Simulation summary

- intergranular diffusion of Ni along the Σ5 (210)[001] symmetrical tilt boundary in fcc Ag: RPBE (remark: the same calculation in r2SCAN missed its lab check; may depend on the cell's width) Ni interstitial/interstitialcy migration energy, [001] direction 0.64 eV, Ni interstitial/interstitialcy migration energy, [1-20] direction 0.71 eV